Calculated properties

[r2SCAN+rVV10] polar Pca2_1 HfO2(001) slab between the Ti faces of two TiN(111) electrodes shorted together, 8 cation planes thick, rock-salt TiN strained to fit the film, abrupt single-domain model, polarization counted from cubic fluorite, with 1/2 O removed and 1/2 F added for each outermost cation at its top interface, polarized toward the top interface (remark: not checked against measurements): out-of-plane electric field in the film (negative if it opposes the polarization) = -0.7 MV/cm
[GGA-PBEsol] Mn_3/β-Mo2N(001) (bare surface), lowest form found, unreacted with the surface (remark: the same calculation in r2SCAN+rVV10 missed its lab check; rests on an intact structure that is metastable against reacting with the surface): binding energy per atom against isolated adatoms (positive if bound) = 0.24 eV, energy to detach one atom as an isolated adatom = 0.64 eV, binding energy per atom against free atoms (positive if bound) = 3.60 eV
[PBEsol (partly with r2SCAN force constants) + T-matrix and Boltzmann transport] w-AlN, Au_{i} defect, charge +1, no free-carrier scattering, 1e20 defects/cm³, averaged over directions (remark: the same calculation in r2SCAN missed its lab check on dopants that give free carriers; the defect's scattering is probably a little low; rough, as an atom is too loosely held to be harmonic): lattice thermal conductivity at 300 K (with only the defect's force-constant change, as if it had no mass) = 115 W/(m K)
[PBEsol ΔSCF on r2SCAN+rVV10 geometries] ZrO2(001) (monoclinic, hydroxylated, bridging OH at 7.5 nm⁻²), C atom (in C6H18HfN3; bonded to 3 H and N; one of 6 alike) of the adsorbed product of the step O-H* + Hf(NMe2)4 → O-Hf(NMe2)3* + HNMe2, coverage 0.93 per nm² (remark: its lab check passed, but had no case like this; the product may have lower forms): core-level C 1s binding energy (from the vacuum level of the adsorbate-free surface, calibrated to one measured line) = 290.29 eV
[r2SCAN on HSE06 geometries] rutile SnO2, Sb_{Sn}–Zn_{Sn} pair, charge 0, spin 1/2, about Cs symmetry, nucleus: Sn with 6 O at 2.00 to 2.13 Å, 2.13 Å from the atom with the most spin: net spin on the atom (in its Voronoi cell) = -0.007 electrons
[r2SCAN-D4/SMD//B3LYP-D4] aqueous-phase hydrolysis of the Zn-Se linkage by water in the Zn(OH)(H2O)2-SeH cluster representing ZnSe, 3 further explicit waters, in pure water, hydrolysis (remark: this method missed its lab check; the change with temperature is unreliable; the metal has fewer neighbors than in many solids, so may react far more easily than its film; the metal may hold too few waters; ωB97M-V's barriers on metals are below measured ones): log10 of the Eyring rate per bond in s⁻¹ (80 °C, in pure water) = 5.2, log10 of the Eyring rate per bond in s⁻¹ (160 °C, in pure water) = 6.0
[r²SCAN] alpha-BeO, Li_{Be}–v_{Be} pair, in the lowest form on its migration path (remark: the pair may not be bound; a rival form or path lies close; not checked against measurements): relaxation volume (charge -3, Fermi level at the valence band top) = 11.7 Å³, relaxation volume (charge -3, Fermi level at the conduction band bottom) = -12.0 Å³
[RPBE on r2SCAN geometries] orthorhombic TiSi in Pnma, Pt_{Ti} defect, rich limits set by the pure elements or spontaneous vacancies, ignoring other compounds (remark: not checked against measurements): solution energy (Ti-rich, Pt from bulk Pt) = 1.78 eV, solution energy (Si-rich, Pt from bulk Pt) = 0.30 eV